DFT results

At the HSE06 level, Nb5Mo in P4/mmm shows a formation energy from the elements of -0.05 eV per atom. According to SevenNet-0 (machine-learned potential), Ba2PdCu in R3m has a formation energy from the elements of -0.42 eV per atom. At the PBEsol level, Mg4BeCdTe6 in Cm shows a formation energy from the elements of -0.65 eV per atom. At the PET-MAD-S 1.6 (machine-learned potential) level, ordered Ta0.5Nb2.5V2 in Amm2 shows a formation energy from the elements of 0.02 eV per atom. According to SCAN+rVV10, Sr4S3Se in Pm-3m has a formation energy from the elements of -2.46 eV per atom. According to PET-OMat-S (machine-learned potential), Fe3PtCo2 in Cmmm has a formation energy from the elements of -0.05 eV per atom. At the MACE-MPA-0+D3(BJ) (machine-learned potential) level, ordered RbLiMg0.5Zn0.5Se2 in C222 shows a formation energy from the elements of -1.22 eV per atom. According to HSE06, V5Pd in Cmmm (remark: doubtful: it includes the strain energy of another functional's geometry) has a formation energy from the elements of -0.14 eV per atom. According to rVV10, Bi3SbSe2Te4 in Pm has a formation energy from the elements of -0.27 eV per atom. At the TM level, ordered Ta0.5Nb0.5AsP in P-1 shows a formation energy from the elements of -0.67 eV per atom. At the r²SCAN+SOC level, Nb5Ga in Cmmm shows a formation energy from the elements of -0.15 eV per atom. At the LDA level, KBiS2 in P-3m1 shows a formation energy from the elements of -0.89 eV per atom. At the LDA level, TaNbN in P4/nmm shows a formation energy from the elements of -0.96 eV per atom. According to HSE06, LaCoCd5 in P4/mmm has a formation energy from the elements of -0.10 eV per atom. At the PET-OMat-S (machine-learned potential) level, Ga2AlBP4 in P-42m shows a formation energy from the elements of -0.33 eV per atom. At the PBEsol level, Mg3CdTe3S in R3m shows a formation energy from the elements of -0.81 eV per atom. At the rVV10 level, CaCdF2Cl2 in P2/m shows a formation energy from the elements of -2.58 eV per atom. According to HSE06, ZrNi2Sn in P63/mmc has a formation energy from the elements of -0.58 eV per atom. At the PBEsol level, ordered Hg0.8Mg0.2S in R3m shows a formation energy from the elements of -0.44 eV per atom. According to PBEsol, BaSr2NiS2O2 in P1 has a formation energy from the elements of -1.84 eV per atom. According to LDA, ordered HgTeSe0.5S1.5 in Cm (remark: doubtful: it includes the strain energy of another functional's geometry) has a formation energy from the elements of -0.12 eV per atom. At the r2SCAN level, BaHgSbH in P4/nmm shows a formation energy from the elements of -0.59 eV per atom. According to r²SCAN+D3(BJ), ordered AuSI0.25Br0.75 in P1 has a formation energy from the elements of -0.23 eV per atom. According to LDA, NaTlO in R-3m has a formation energy from the elements of -1.06 eV per atom. According to SCAN, TaB4 in P6_3/mmc has a formation energy from the elements of -0.21 eV per atom. According to HSE06, MgHf3P4 in Pm-3m has a formation energy from the elements of -1.20 eV per atom. At the PBEsol level, Li2AgSO4F in P-42m shows a formation energy from the elements of -1.67 eV per atom. According to HSE06, Ge3ScGaTe6 in R3m (remark: doubtful: it includes the strain energy of another functional's geometry) has a formation energy from the elements of -0.39 eV per atom. At the HSE06 level, TaNbW2C3 in R3m shows a formation energy from the elements of -0.24 eV per atom. In the lab, SrCl2 (Fm-3m) shows a formation enthalpy of -828.9 kJ/mol (cubic, 298 K). At the RPA@r²SCAN level, fluorite-type SrCl2 in Fm-3m (remark: doubtful: it includes the strain energy of another functional's geometry) shows a formation energy from the elements of -2.86 eV per atom. At the r2SCAN level, La4NiIr3 in Pm shows a formation energy from the elements of -0.55 eV per atom. At the LDA level, Ca3SbBr3 in Pm-3m (remark: doubtful: it includes the strain energy of another functional's geometry) shows a formation energy from the elements of -1.91 eV per atom.